First-principles data

## C6H14N2 (P21/c), +0.75% biaxial strain in the (001) plane
r²SCAN+D3(BJ)-ATM results
hole conductivity effective mass (directional harmonic mean): 2.295 mₑ

## Bi2TeO6 (Cmce)
GGA-PBEsol results
hole conductivity effective mass (directional harmonic mean): 2.646 mₑ
median optical transition energy E_med: 6.431 eV

## YPS (P21/m)
GGA-PBEsol results
remark: doubtful
hole conductivity effective mass (directional harmonic mean): 4.237 mₑ

## CAl4Cl6O (R3m)
r²SCAN+rVV10 results
remark: doubtful
hole conductivity effective mass (directional harmonic mean): 1.534 mₑ

## C14H4Se12 (P-1)
r²SCAN+D3(BJ) results
hole conductivity effective mass (directional harmonic mean): 1.340 mₑ

## C3H6CrN2O6 (P21/m), -0.75% biaxial strain in the (001) plane
r²SCAN+rVV10 results
remark: doubtful
hole conductivity effective mass (directional harmonic mean): 5.070 mₑ

## C10H14O4Pt (P-1)
DFT-LDA results
remark: doubtful
hole conductivity effective mass (directional harmonic mean): 2.122 mₑ

## andalusite (Al2SiO5), under 8 GPa
r²SCAN results
hole conductivity effective mass (directional harmonic mean): 3.251 mₑ
median optical transition energy E_med: 14.41 eV

## C52H46O4 (P-1)
DFT-LDA results
hole conductivity effective mass (directional harmonic mean): 2.554 mₑ

## Sr9Te2SeC9 (P-62m), lattice fixed to that of Ca9Te2SeC9
rSCAN results
hole conductivity effective mass (directional harmonic mean): 0.468 mₑ

## C4H10N2S4 (P21/c)
r²SCAN results
remark: doubtful
hole conductivity effective mass (directional harmonic mean): 1.322 mₑ

## half-Heusler TiPtGe (F-43m), +2.4% shear strain between [001] and [110]
r²SCAN results
hole conductivity effective mass (directional harmonic mean): 0.614 mₑ
energy relative to the unstrained structure: 2.793 meV per atom
shear stress: 2.125 GPa

## X2-yttrium oxyorthosilicate (C2/c), biaxially strained by +2% in the (001) plane, cell otherwise fixed
r²SCAN results
remark: doubtful
hole conductivity effective mass (directional harmonic mean): 2.087 mₑ

## scandium orthotantalate (P21), shear strain of +1.5% between the [100] and [010] directions
r²SCAN results
remark: doubtful: the cell may not be fully relaxed
hole conductivity effective mass (directional harmonic mean): 3.414 mₑ

## Ca3BaGe4O12 (Pm)
r²SCAN results
remark: doubtful
hole conductivity effective mass (directional harmonic mean): 2.113 mₑ

## C2H4N2Se2 (P21/c), under 2 GPa
rVV10 results
hole conductivity effective mass (directional harmonic mean): 1.676 mₑ

## C6H8B2Te4 (P-1), under 2 GPa
r²SCAN+D3(BJ) results
hole conductivity effective mass (directional harmonic mean): 1.049 mₑ

## AuNa2K3O2Te (P-4m2), (001) in-plane biaxial strain of +1%
DFT-LDA results
hole conductivity effective mass (directional harmonic mean): 1.235 mₑ
energy relative to the unstrained structure: 0.984 meV per atom
avg. in-plane stress (+ = tension): 0.617 GPa

## H4MnO2Cl2 (C2/m), +1.5% uniaxial strain along [001]
LDA+U results
remark: not the ground state; doubtful
hole conductivity effective mass (directional harmonic mean): 1.333 mₑ

## C2N2O6S2 (C2/c), under 1.5 GPa
DFT-LDA results
remark: doubtful
hole conductivity effective mass (directional harmonic mean): 6.786 mₑ

## Ba2Mg2Sb3 (C2/m)
DFT-LDA results
remark: doubtful: the gap is so narrow that the bands may be inverted
hole conductivity effective mass (directional harmonic mean): 0.357 mₑ

## 3R-molybdenum(IV) selenide (R3m)
LDA (VWN) results
hole conductivity effective mass (directional harmonic mean): 1.010 mₑ
measured: MoSe2 (phase not stated): hole mass = 0.67 m_e (monolayer, spin-resolved, lighter of two spin-split valence bands)

## sodium zinc bromide (Na2ZnBr4) (Cmmm), (001) in-plane biaxial strain of +1%
HSE results
remark: doubtful
hole conductivity effective mass (directional harmonic mean): 1.171 mₑ

## Cd5OTe4 (I-4m2), under uniaxial strain of -2.4% in the [001] direction
GGA-PBEsol results
hole conductivity effective mass (directional harmonic mean): 0.762 mₑ
energy relative to the unstrained structure: 1.307 meV per atom
uniaxial tensile stress (negative in compression): -0.584 GPa